Simulation summary

- Fe$_2$Co$_3$Ni$_3$ (P-4m2): MACE-MPA-0 (machine-learned potential) elastic tensor component C$_{44}$ 129.3 GPa, ν$_H$ 0.292, longitudinal sound velocity v$_l$ (polycrystalline) 5.877 km s⁻¹, transverse acoustic velocity v$_T$ in polycrystalline form 3.188 km s⁻¹, Debye temperature Θ$_D$ from the average sound velocity 472.6 K
- tetragonal PbTiO$_3$: PW91 (remark: doubtful: it relaxed to a cell whose proportions differ from the given one's by over 8%) formation energy per atom -2.43 eV per atom [measured: formation enthalpy = -286.5 kcal/mol (distorted CaTiO3 type, 298 K)]
- ordered Sn$_{0.4}$Ge$_{0.6}$S$_{0.4}$Te$_{0.6}$ (Cm), uniaxial [010] strain of -2.4%, laterally clamped: r²SCAN mean nearest-neighbour (NN) spacing 2.700 Å, shortest bond length from Sn to its first coordination sphere 2.706 Å, distance from tin to the furthest atom in its first coordination sphere 3.310 Å
- Ba$_3$LaBi$_2$ (Immm): r²SCAN formation energy per atom -0.93 eV per atom
- Ba$_2$TiSnO$_6$ (P4/mmm), +1% (001) biaxial strain: AM05 total energy per atom referenced to zero strain 2.262 meV/atom, average in-plane stress (tensile positive) 3.027 GPa
- ordered Hf$_{0.8}$Zr$_{0.2}$S$_2$, atomically thin sheet: LDA cell parameter a 3.574 Å, b lattice parameter 30.92 Å, mean nearest-neighbour (NN) spacing 2.511 Å, thickness t measured between outermost atomic centres 2.889 Å, shortest bond length from Zr to its first coordination sphere 2.525 Å, distance from zirconium to the furthest atom in its first coordination sphere 2.531 Å
- NaCrAsO$_4$ (P-1): PBE+U cell parameter a 4.874 Å, b lattice parameter 5.389 Å, lattice parameter c 9.152 Å
- HfTaN$_2$ (P-6m2), +1% [0001] uniaxial strain: GGA-PBEsol cell parameter a 3.010 Å, lattice parameter c 5.563 Å, crystal density 14.74 g cm⁻³, mean nearest-neighbour (NN) spacing 2.211 Å, shortest bond length from N to its first coordination sphere 2.197 Å, distance from nitrogen to the furthest atom in its first coordination sphere 2.255 Å